Compound; Symmetry; System; Functional; Remark; Result
hexagonal NaHg₂; P6/mmm; r2SCAN-relaxed structure; HSE06 + Boltzmann transport with a constant relaxation time; "the same calculation in r2SCAN missed its lab check on Hall coefficients for a constant mean free path; the lattice has imaginary phonons at 295 K in one or more functionals; a component's sign depends on the scattering that is assumed"; "ordinary weak-field Hall coefficient at 295 K (negative if electron-like) (field along a) -0.628 ×10⁻¹⁰ m³/C; ordinary weak-field Hall coefficient at 295 K (negative if electron-like) (field along c) 0.681 ×10⁻¹⁰ m³/C; ordinary weak-field Hall coefficient at 295 K (negative if electron-like) (averaged over directions) -0.192 ×10⁻¹⁰ m³/C"
rutile NbO₂; -; r2SCAN-relaxed structure; r2SCAN + Boltzmann transport with a constant relaxation time; "this method missed its lab check on Hall coefficients for a constant mean free path; the lattice has imaginary phonons at 295 K in one or more functionals; so anisotropic that a polycrystal's value can lie far from the mean"; "ordinary weak-field Hall coefficient at 295 K (negative if electron-like) (field along a) -1.58 ×10⁻¹⁰ m³/C; ordinary weak-field Hall coefficient at 295 K (negative if electron-like) (field along c) -2.24 ×10⁻¹⁰ m³/C; ordinary weak-field Hall coefficient at 295 K (negative if electron-like) (averaged over directions) -1.80 ×10⁻¹⁰ m³/C"
cubic PdBe₅; F-43m; r2SCAN-relaxed structure; r2SCAN + SOC + Boltzmann transport with a constant mean free path; the same calculation in r2SCAN missed its lab check; ordinary weak-field Hall coefficient at 295 K (negative if electron-like) 7.54 ×10⁻¹⁰ m³/C
tetragonal Ta₃B₂; P4/mbm; r2SCAN-relaxed structure; r2SCAN + SOC + Boltzmann transport with a constant relaxation time; the same calculation in r2SCAN missed its lab check on Hall coefficients for a constant mean free path; "ordinary weak-field Hall coefficient at 295 K (negative if electron-like) (field along a) 1.39 ×10⁻¹⁰ m³/C; ordinary weak-field Hall coefficient at 295 K (negative if electron-like) (field along c) 2.94 ×10⁻¹⁰ m³/C; ordinary weak-field Hall coefficient at 295 K (negative if electron-like) (averaged over directions) 1.91 ×10⁻¹⁰ m³/C"